| compound | space group | case | functional | theoretical minimum direct energy gap [eV] |
|---|---|---|---|---|
| Ca3AlGa2Si2NbO14 | C2 | -0.5% uniaxial strain along [100] | sX-LDA | 5.361 |